First-principles data

Formula; Symmetry; Case; Theory; Remark; Result
ordered Ga0.125Al0.875As; Pmm2, No. 25; -; r2SCAN50; -; computed band-gap energy 4.1 eV
NbAu2Ag; R3m, No. 160; (11-20) slab, 7.3 Å thin film; DFT-PBEsol; -; specific surface energy 1.5 J/m²
MgZn2Se2Te; Imm2, No. 44; (100) slab, 6.2 Å thin film; DFT (LDA); doubtful: it includes the strain energy of another functional's geometry; specific surface energy 0.5 J/m²
Co3Al; Fm-3m, No. 225; -; DFT-r2SCAN; -; "electronic DOS in a window of about ±0.2 eV centered on the Fermi energy 0.739 states/eV per atom; mean magnitude of the group velocity on the Fermi surface 3.570 10⁵ m/s; electron spin polarization in an energy window around EF -59.48 %; maximum spin magnetic moment on a single atom 2.092 μ_B"